{"formula": "freestanding corundum-type Al2O3 (α phase, R-3c) nanosheet with (0001) faces and a thickness of 8 cation layers", "case": "1 adsorbed H2O per face per 20 Å² surface unit cell, indices based on a 4.8 × 4.8 × 13.0 Å unit cell", "xc": "one-shot HSE06 on r2SCAN+rVV10 orbitals and geometries", "remark": "not checked against measurements", "energy relative to the bulk α (corundum, R-3c) phase and free H2O at 0 K [meV per cation]": 77.6}